| compound | space group | case | theory | remark | result | experimental value |
|---|---|---|---|---|---|---|
| alpha-BiNbO4 | - | electrons in the conduction band | r2SCAN with spin–orbit coupling | - | 300 K Seebeck coefficient when doped to 1e+18 carriers per cubic centimeter -654 μV/K; 300 K Seebeck coefficient when doped to 1e+19 carriers per cubic centimeter -457 μV/K; 300 K Seebeck coefficient when doped to 1e+20 carriers per cubic centimeter -269 μV/K; 300 K Seebeck coefficient when doped to 1e+21 carriers per cubic centimeter -112 μV/K | - |
| Sr2Fe3O3Se2 | Pbam | - | r2SCAN | without LO-TO splitting | highest Γ-point phonon frequency 506 1/cm | - |
| C | R-3m | C 1s core level, reference: graphite, in space group 194 | r2SCAN | - | binding energy relative to the Fermi level 284.15 eV; core-electron binding energy shift (ΔCEBE) -0.25 eV; ΔBE (initial-state contribution) -0.01 eV; final-state contribution to the core-level shift -0.24 eV | - |
| CuAlBr4 | P-42c | - | r2SCAN and r2SCAN+rVV10 | signs depend on the cell's orientation | electronic part of the linear electro-optic coefficient r63 0.10 pm/V; electronic part of the linear electro-optic coefficient r41 0.10 pm/V | - |
| BaMg2P2 | P-3m1 | at 300 kelvin | r2SCAN+rVV10 | - | median MFP of heat-carrying phonons 54 nm; median group velocity of heat-carrying phonons 3.1 km s⁻¹; median lifetime of the phonons responsible for heat conduction 18 ps | - |
| SiO2 | C222 | - | r2SCAN | - | upper limit of the phonon spectrum 1278 1/cm; highest zone-centre LO frequency 1277 1/cm; ⟨ωph⟩ 564 1/cm; θD (from mean phonon frequency) 1083 K; largest frequency gap in the phonon band structure 241 1/cm; zero-point vibrational energy (ZPVE) 105.0 meV per atom | SiO2 (phase not stated): Debye temperature = 586 K (single crystal) |
| MgGeSb2 | I-42d | - | r2SCAN | signs depend on the cell's orientation | second-order nonlinear coefficient d14 357 pm/V | - |
| CrB-type YGe | - | - | r2SCAN | - | temperature coefficient of resistivity at 300 K 0.36 % per K; ρ(77 K) 4.4 uOhm cm; lowest 8 nm nanowire resistivity among the three axes at 300 K 20 uOhm cm; electronic mean free path λ at T = 300 K weighted by contribution to the current 7.5 nm; transport relaxation time τtr (Drude model, 300 K) 12 fs; κe (Wiedemann–Franz, 300 K) 26 W/mK | - |